DFT results

monoclinic HfO2 (P21/c, monoclinic), boron interstitial (B_i), charge -1, C1 symmetry, local vibrational mode: the only one, mainly a stretch of O-B by r²SCAN → share of the mode's kinetic energy (on the defect's B) 0.63, share of the mode's kinetic energy (on an O 1.40 Å from the defect's B) 0.36
beta-Si3N4, complex of a substitutional boron impurity at the silicon site and a substitutional carbon impurity at the nitrogen site (B_Si–C_N), charge +2, C1 symmetry, local vibrational mode: the highest of 3, mainly a stretch of N-C by r²SCAN → share of the mode's kinetic energy (on the defect's C) 0.56, share of the mode's kinetic energy (on an N 1.34 Å from the defect's C) 0.42, angle of the motion from the c axis (for the defect's C) 1 degrees
4H-SiC, complex of a substitutional phosphorus impurity at the silicon site and a carbon self-interstitial (P_Si–C_i), 4H polytype, charge -1, C1 but nearly Cs symmetry, local vibrational mode: the 3rd highest of 3, in a phonon gap by r²SCAN → share of the mode's kinetic energy (on a C 1.83 Å from the defect's P) 0.26, share of the mode's kinetic energy (on the defect's P) 0.13, share of the mode's kinetic energy (on a C 1.45 Å from the defect's C) 0.12, share of the mode's kinetic energy (on the defect's C) 0.10, share of the mode's kinetic energy (on a nearby C) 0.08, share of the mode's kinetic energy (on a Si 1.93 Å from the defect's C) 0.06
wurtzite GaN (P63mc, hexagonal), complex of a substitutional scandium impurity at the gallium site and a hydrogen interstitial (Sc_Ga–H_i), charge -1, Cs symmetry, local vibrational mode: the 3rd highest of 4 by r²SCAN → share of the mode's kinetic energy (on the defect's H) 0.94, angle of the motion from the c axis (for the defect's H) 14 degrees
diamond cubic Si (Fd-3m, cubic), complex of a sulfur substitutional and an oxygen interstitial (S_Si–O_i), charge +1, C1 symmetry, local vibrational mode: the highest of 2, an asymmetric Si-O-Si stretch by r²SCAN → share of the mode's kinetic energy (on the defect's O) 0.79, share of the mode's kinetic energy (on a Si 1.60 Å from the defect's O) 0.13, share of the mode's kinetic energy (on a Si 1.64 Å from the defect's O) 0.07, angle of the motion from a ⟨111⟩ direction (for the defect's O) 3 degrees
low quartz (SiO2), complex of a substitutional carbon impurity at the silicon site and a substitutional magnesium impurity at the silicon site (C_Si–Mg_Si), charge -2, C1 symmetry, local vibrational mode: the 3rd highest of 4, in a phonon gap by r²SCAN → share of the mode's kinetic energy (on an O 1.46 Å from the defect's C) 0.03
corundum (Al2O3), complex of a substitutional gallium impurity at the aluminum site and a hydrogen interstitial (Ga_Al–H_i), charge +1, C1 symmetry, local vibrational mode: the 2nd highest of 3, a bend or wag of H across its bond to O by r²SCAN → share of the mode's kinetic energy (on the defect's H) 0.94, angle of the motion from the c axis (for the defect's H) 53 degrees
monoclinic ZnGaInO4 (P2/m, monoclinic), complex of a substitutional silicon impurity at the gallium site and an indium-site vacancy (Si_Ga–V_In), Ga and Zn ordered in rows, charge -2, C1 symmetry, local vibrational mode: the highest of 4, mainly a stretch of O-Si by r²SCAN → share of the mode's kinetic energy (on an O 1.63 Å from the defect's Si) 0.67, share of the mode's kinetic energy (on the defect's Si) 0.29